r2SCAN+rVV10 run on Cs4Al2S5 [P-1] finished: DOS effective mass md* of the conduction band = 0.65 m_0, electron effective density of states (Nc) at room temperature = 1.3e+19 cm^-3, energy separation between the two lowest conduction bands = 0.18 eV, mh* = 7.6 m_0, effective hole mass for density of states calculations = 6.8 m_0, effective density of states in the valence band at room temperature = 4.4e+20 cm^-3
DFT (r2SCAN) run on VNi4Ir [C2/m] finished: C46 = -48.8 GPa
DFT (r2SCAN) run on CoRu₂Ir₉ [P4/mmm, no. 123] finished: volume per atom = 13.9 A^3/atom
DFT (r2SCAN) run on CaYbH₂Cl₂ [P4mm, no. 99] finished: calculated energy band gap = 0.55 eV
DFT (r2SCAN) run on Pu2C3-type thorium sesquicarbide finished: interband imaginary permittivity ε″ at 3 eV = 8.6, interband imaginary permittivity ε″ at 5 eV = 8.9
DFT (r2SCAN) run on Rb3OsO4(OH)2 [P21/m] finished: O–H nearest-neighbor distance = 0.97 Å, Os–O nearest-neighbor distance = 1.77 Å, Rb–O nearest-neighbor distance = 2.76 Å
DFT (r2SCAN) run on Zr₅Rh₄Cu [P4/mmm, no. 123] finished: lightness (L*) = 74, a* = 7, b* = 18, metric chroma C*ab = 20
DFT (r2SCAN) run on Sc₂ZnSn [P4/mmm, no. 123] finished: free-carrier plasma energy without interband screening = 4.06 eV, lowest principal unscreened plasma frequency = 3.59 eV, lowest plasmon energy = 14.04 eV, percentage of solar radiation absorbed by an opaque slab = 48 %, visible light transmittance of a 10 nm film = 30 %, spectral width of the indefinite-permittivity range = 0.00 eV
DFT (r2SCAN) run on Cu₆Au₂Ge [P2/m, no. 10] finished: spectral width of the indefinite-permittivity range = 0.00 eV, average interband ε₂ between 800 and 2500 nm = 53
DFT (r2SCAN) run on β-Mn-type Pd₃Ag₂S finished: Pd–S nearest-neighbor distance = 2.30 Å, dNN(Ag–Ag) = 2.75 Å
DFT (r2SCAN) run on Cs₂Sr₂PuO₆ [C2/m, no. 12] finished: saturation magnetisation μ_0M_s = 0.099 T
DFT (r2SCAN) run on Mg₄Pd₂Ga₃ [C2/m, no. 12] finished: C44 = 55.0 GPa, C55 = 25.1 GPa, C66 = 44.0 GPa, C15 = -10.0 GPa, C25 = -4.8 GPa, C35 = -9.7 GPa